Simulation summary

When Si-N bond breaking by H2O (H₂SO₄-assisted, aqueous, Si3N4 cluster model SiF₃-NHSiH₃) (associative mechanism, 3 additional explicit waters, preformed etchant complex at 1 mol/L) is calculated with ωB97M-V/SMD//B3LYP-D4 (remark: this method missed its lab check; no saddle was found, so a constrained structure stands in for it), the electronic energy of the sixth transition state relative to the separated reactants (Si-N breaks) is -38.6 kJ/mol.